{"compound": "Ta₂Be", "space_group": "I4/mcm", "method": "r2SCAN meta-GGA", "bulk elastic modulus [GPa]": 197}
{"compound": "Zr₂Zn", "space_group": "I4/mmm", "method": "r2SCAN meta-GGA", "bulk elastic modulus [GPa]": 104}
{"compound": "Ti₃Ni₂Ir₂", "space_group": "C2/m", "method": "r2SCAN meta-GGA", "bulk elastic modulus [GPa]": 210}
{"compound": "Zr3PbO", "space_group": "Cmcm", "method": "r2SCAN meta-GGA", "bulk elastic modulus [GPa]": 136}